Simulation summary

RbAuBr3 (space group C2/m, #12) by r²SCAN+rVV10 shifted to the HSE06 gap -> onset of direct absorption at 10 per μm 1.11 eV
PdInIrO6 (space group P-31c, #163) by r2SCAN meta-GGA -> slowest magnon speed 0.95 km/s
RbAuHfTe3 (space group P21/m, #11), recoil-free γ-ray resonance absorption by gold-197 by r²SCAN+rVV10 -> quadrupole splitting (Au) 0.45 mm/s, field gradient Vzz (Au) 3.87 ×10²¹ V/m², field gradient's asymmetry (Au) 0.76
CoAuAl2 (space group P4/mmm, #123) by r2SCAN meta-GGA -> quadrupole coupling size (Au) 161 MHz, highest NQR line (Au) 80.5 MHz
BaAuAl2Si (space group I4mm, #107) by r2SCAN meta-GGA -> quadrupole coupling size (Au) 56.7 MHz, highest NQR line (Au) 28.4 MHz
PdPtSi (space group Pnma, #62) by r2SCAN meta-GGA -> field gradient Vzz (Pt) -4.55 ×10²¹ V/m², field gradient's asymmetry (Pt) 0.22
ZrTaFe (space group Imma, #74) by r²SCAN+SOC -> magnetic anisotropy constant 1.89 MJ/m³, magnetic anisotropy energy 0.62 meV per magnetic atom
IrPtGe2 (space group Pmc21, #26), recoil-free γ-ray resonance absorption by iridium-193 by r2SCAN meta-GGA -> quadrupole splitting (Ir) 2.14 mm/s, field gradient Vzz (Ir) 13.2 ×10²¹ V/m², field gradient's asymmetry (Ir) 0.55
MgTa3B8 (space group P6/mmm, #191) by r2SCAN meta-GGA -> width of hyperbolic range 0.00 eV
InRuO4 (space group P2/c, #13) by r²SCAN+SOC -> magnetic anisotropy constant 0.12 MJ/m³, magnetic anisotropy energy 0.052 meV per magnetic atom
RhPtSb6 (space group C2/m, #12) by r²SCAN+rVV10 -> field gradient Vzz (Pt) -3.35 ×10²¹ V/m², field gradient's asymmetry (Pt) 0.16
orthorhombic V2C by PBE0 -> formation energy -0.62 eV/atom [observed: V2C (phase not stated): formation enthalpy -147.5 kJ/mol, or -0.5096 eV/atom (298 K)]
Sn4TeS3 (space group Pm, #6) by HSE06+SOC -> undoped conductivity over relaxation time (third, 300 K) 2.1e-06 ×10¹⁸ per Ω m s
Sr2PtGa3Al4 (space group P-4m2, #115) by r2SCAN meta-GGA -> bulk over shear modulus 2.82, transverse sound speed 2.08 km/s
Cr4Fe5 (space group I4/mmm, #139) by r2SCAN meta-GGA -> energy above hull 182 meV/atom, density 7.52 g/cm³
YIrO5 (space group C2/c, #15), recoil-free γ-ray resonance absorption by iridium-193 by r2SCAN meta-GGA -> quadrupole splitting (Ir) -2.73 mm/s, field gradient Vzz (Ir) -17.6 ×10²¹ V/m², field gradient's asymmetry (Ir) 0.13
Cs6Br5 (space group C2/m, #12) by r²SCAN+rVV10 shifted to the HSE06 gap -> refractive index at long wavelengths 1.95, electronic permittivity 3.80, refractive index at 589 nm 1.26, birefringence at long wavelengths 0.043, birefringence at 589 nm 0.169, onset of direct absorption at 1 per μm 0.80 eV
TlIr(SO4)2 (space group P-3, #147) by r2SCAN meta-GGA -> field gradient Vzz (Ir) -4.07 ×10²¹ V/m², field gradient's asymmetry (Ir) 0.00, quadrupole coupling size (Ir) 80.3 MHz, highest NQR line (Ir) 40.1 MHz
Ba12Pd5Au (space group C2/m, #12), recoil-free γ-ray resonance absorption by gold-197 by r²SCAN+rVV10 -> quadrupole splitting (Au) -0.27 mm/s, field gradient Vzz (Au) -2.58 ×10²¹ V/m², field gradient's asymmetry (Au) 0.02
NiRuIr (space group Imm2, #44) by r2SCAN meta-GGA -> field gradient Vzz (Ir) -6.67 ×10²¹ V/m², field gradient's asymmetry (Ir) 0.03, quadrupole coupling size (Ir) 132 MHz, highest NQR line (Ir) 65.8 MHz
amorphous Sb35In17Se48 by r2SCAN meta-GGA (remark: a learned potential made the glass) -> static dielectric constant 28.386
MgHgTe2 (space group I-42d, #122) by r²SCAN+rVV10 -> field gradient Vzz (Hg) 0.28 ×10²¹ V/m², field gradient's asymmetry (Hg) 0.00
PtCrSnO6 (space group P42nm, #102) by r²SCAN+SOC -> orbital moments (spins along a, Pt) 0.010 μB
CaAs2O6 (space group P-31m), W on As's site, in the growth that favours it most by r²SCAN with HSE06 band edges (remark: further charges may be stable) -> formation energy with Fermi level in mid gap 0.97 eV
Rb2BaHgCl6 (space group P21/c, #14) by r²SCAN+rVV10 -> field gradient Vzz (Hg) 4.49 ×10²¹ V/m², field gradient's asymmetry (Hg) 0.43, quadrupole coupling size (Hg) 42.0 MHz, highest NQR line (Hg) 21.7 MHz
hexagonal C(0001)/cubic PbS(100) stack by r²SCAN+rVV10 with HSE06 band edges (remark: this method failed a lab check: a barrier's change between two metals on one substrate) -> electron barrier 0.29 eV, hole barrier 0.01 eV
zinc-blende GeSi, point defect Gd_{Si} by DD-RSH-CAM (remark: 4f levels left out) -> transition level above valence band (+1/0) 0.32 eV, transition level below conduction band (+1/0) 0.68 eV, transition level above valence band (0/-1) 0.41 eV, transition level below conduction band (0/-1) 0.60 eV
MgSiAsP (space group I212121, #24) by r2SCAN meta-GGA -> rms displacement at 298 K (As, a) 0.087 Å, rms displacement at 298 K (As, b) 0.088 Å, rms displacement at 298 K (As, c) 0.095 Å, rms displacement at 298 K (P, a) 0.088 Å, rms displacement at 298 K (P, b) 0.085 Å, rms displacement at 298 K (P, c) 0.095 Å
TcCl3 (space group C2/m) by r²SCAN+SOC -> orbital moments (spins along [0.95 0 1], Tc) 0.014 μB, orbital moments (spins along b, Tc) 0.002 μB
La3Ni2PtSn3 (space group P-62m, #189) by r2SCAN meta-GGA -> field gradient Vzz (Pt) 5.16 ×10²¹ V/m², field gradient's asymmetry (Pt) 0.00
AuScS2 (space group P2/c, #13), recoil-free γ-ray resonance absorption by gold-197 by r2SCAN meta-GGA -> quadrupole splitting (Au) -4.47 mm/s, field gradient Vzz (Au) -42.2 ×10²¹ V/m², field gradient's asymmetry (Au) 0.05
CuInSeS (space group I212121) by HSE06+SOC -> undoped carriers of each sign (900 K) 8e+16 per cm³